DFT results

diamond cubic Si in Fd-3m, Cd on Si's site, charge 0, spin 1, about C3v symmetry, nucleus: Si with 4 Si at 2.31 to 2.36 Å, 2.31 Å from the atom with the most spin, mean of 3 alike; HSE06 hybrid DFT (remark: the ground state is unsure); Voronoi atomic spin population ρ: 0.009 electrons; spin-up minus spin-down s occupation in the atom's PAW sphere: -0.001 electrons; Nd↑ − Nd↓ in the atom's PAW sphere: 0.003 electrons